crystal; space group; system; theory; remark; result
thermal ALD of Ru films on a Ru(0001) substrate by alternating pulses of Ru(η4-C4H6)(η6-C6H5Et) and HCHO; -; doses: 10 Pa for 2 s then 100 Pa for 10 s, with 5 s purges, PhEt: ethylbenzene; a mean-field microkinetic model on r²SCAN+rVV10//rev-vdW-DF2 (worse than guessing on published processes); "this model missed its lab check; the precursor already loosens a ligand as it lands; the model has no sink for the precursor's carbon, so any that stays limits growth; no growth of Ru, with solid C favoured; that may be false, as this functional puts deposition too far uphill"; net growth per cycle (GPC) of Ru at 400 °C 0.0082 atoms/nm²
amorphous multicomponent oxide with In, Ga and Zn cations in a mole ratio of 3:2:1; -; "In atom (bonded to 6 O; to 7 O without the defect; 2.64 Å from the defect) at an O vacancy (charge 0; the missing O was bonded to 3 In and 1 Ga; nearest metals Ga at 1.6 Å, In at 2.0 Å, In at 2.6 Å, In at 2.6 Å and In at 3.6 Å)"; LAK on r²SCAN geometries; "such values missed their lab check, which had only other elements; a learned potential made the glass"; indium-115 quadrupolar coupling C_Q -268 MHz
AlH(CH3)2(ads) → AlH(CH3)(ads) + CH3(ads) on Al-terminated CuAl2(001) (θ phase) precovered with 2.2×10¹⁴ dmap per cm²; -; 1.83 nm² cell, dmap: 1-dimethylamino-2-propoxide; harmonic transition-state theory on rev-vdW-DF2; "this method missed its lab check on clean surfaces' barriers; the surface itself rearranges; the layer rearranges into a higher form than its reference, and a lower one may exist"; "lg(k_rev/s⁻¹) at 300 °C, site-normalised, unit coverages 5.4; log₁₀ of the reaction probability per gas-surface collision at 300 °C, without blocking by the layer -1.3"
corundum-type Ga2O3; -; magnesium replacing gallium, +1 charge state, 1 × 10²⁰ defects per cm³, excluding scattering by free carriers, isotropic average; HSE06 (partly with r²SCAN force constants) + T-matrix and Boltzmann transport; the same calculation in r2SCAN missed its lab check on dopants that give free carriers; phonon thermal conductivity at 300 K with the defect's mass mismatch but unchanged force constants 14.4 W/m-K
hydroxyl-terminated monoclinic-phase ZrO2(001) carrying 7.5 bridging OH groups per nm², after 5.6 OH groups per nm² were each replaced by one F; -; 1.07 nm^2 surface supercell; r²SCAN+rVV10; from a provisional projection; "arithmetic mean of the F-Zr ICOHP over added F atoms bonded to 2 Zr -3.58 eV; mean ICOBI per F–Zr bond, added F with 2 Zr neighbours 0.39"
Co; P63/mmc; stretched along [2-1-10], otherwise unconstrained; DFT (PBEsol); -; "strain energy at 1% tensile strain 1.0 meV per atom; strain energy at 2.5% tensile strain 5.8 meV per atom; strain energy at 5% tensile strain 20.2 meV per atom; strain energy at 6.2% tensile strain 29.5 meV per atom; strain energy at 7.5% tensile strain 39.5 meV per atom; strain energy at 8.1% tensile strain 44.4 meV per atom"
hydrogenated amorphous silicon (a-Si:H) containing 10% hydrogen (H12Si108 supercell); -; reaction Si-Si + CH3OH → Si-OCH3 + H-Si of one molecule with one Si-Si bond, for one 2.36 Å bond taken as typical, between an attacked Si with 4 Si nearest neighbours and a leaving Si with 4, at 88°, 102° and 111° to the bond; r²SCAN+rVV10; "this method missed its lab check on reaction energies; a learned potential made the glass; some cells of the glass have a lower form"; "Δ_rG at 25 °C and gas partial pressures of 1 bar each 1.74 eV; Δ_rG at 400 °C and gas partial pressures of 1 bar each 2.49 eV; Δ_rG at 900 °C and gas partial pressures of 1 bar each 3.44 eV"
single Na atom adsorbed on bare Si(100) in the p(2×2) asymmetric-dimer reconstruction; -; -; DFT (PBEsol); "the same calculation in r2SCAN+rVV10 missed its lab check on barriers; probably depends on the cell's size"; "ΔE_hop, easy direction 0.221 eV; E_d (hopping, second easiest direction) 0.358 eV"
GeSe2 in the amorphous state; -; reaction Se-Se + CH3OH → Se-OCH3 + H-Se of one molecule with one Se-Se bond, at one 2.31 Å bond picked for a low product, with the attacked Se bonded to 1 Se and 1 Ge, and the leaving Se to 1 Se and 1 Ge at an angle of 108° to the bond; r²SCAN on r²SCAN+rVV10 geometries; "the same calculation in r2SCAN+rVV10 missed its lab check on reaction energies; a learned potential made the glass"; ΔE_r with respect to the isolated gas molecule and the empty glass host (exothermic if < 0) 1.01 eV
magnesium cadmium telluride (Mg3CdTe4); P-43m; bismuth replacing tellurium, chemically ordered alloy; r²SCAN+rVV10; -; "shortest Bi–Te bond length, q = +3 3.03 Å; off-centre displacement of the Bi atom at charge +3 1.51 Å; shortest Bi–Mg bond length, q = +2 2.95 Å; off-centre displacement of the Bi atom at charge +2 0.99 Å"
SiH4 adsorbed on Co/Si-terminated CoSi(100) precovered with 0.6 iPr-dad per nm²; -; 1.56 nm² cell, iPr-dad: 1,4-diisopropyl-1,4-diazabutadiene; r²SCAN+rVV10//rev-vdW-DF2; "the same calculation in rev-vdW-DF2 missed its lab check on clean surfaces; the energy of spin polarization is rev-vdW-DF2's; an adsorbed state may be short-lived; the slab's lower magnetic state isn't used"; E_ads (negative if bound) -1.41 eV
zirconium boride (ZrB2); P6/mmm; sodium replacing zirconium, chemical-potential range limited by precipitation of the pure elements or by vacancies forming spontaneously, without other compounds as competing phases; RPBE on r²SCAN geometries; "not checked against measurements; may not be converged with the cell's size"; "dissolution energy of Na from bulk Na (Zr-rich) 4.32 eV; dissolution energy of Na from bulk Na (B-rich) 1.34 eV"
supported Al_6 cluster on a single layer of MoTe2; -; unreacted with the surface; DFT (PBEsol); the same calculation in r2SCAN+rVV10 missed its lab check; energy change on going from the flat-lying to the heaped or upright form -0.78 eV
diffusion of the pair of substitutional Al and a vacancy on Si sites in bulk fluorite CoSi2; -; -; DFT (PBEsol); not checked against measurements; activation energy for migration 1.85 eV
iridium silicide (IrSi); Pnma; one added atom of gold, occupying an Ir site after displacing its Ir atom; DFT (r2SCAN); -; "QTAIM atomic charge q(Au) -0.43 e; Au magnetic moment 0 Bohr magnetons; V_rel 23.2 Å³; d_min(Au-Si) 2.50 Å; d_min(Au-Ir) 2.77 Å"
reaction H2* + Cl* → HCl* + H* on Si-terminated NiSi2(111) precovered with 9.5 Cl per nm²; -; cell cross-section 1.15 nm^2; RPBE//rev-vdW-DF2; "the barrier may be too high, as the path starts above the reactants' lowest state; the surface itself rearranges; the layer rearranges into a higher form than its reference, and a lower one may exist; DFT didn't follow the whole path"; TS energy shift, covered minus clean surface, gas-referenced 2.48 eV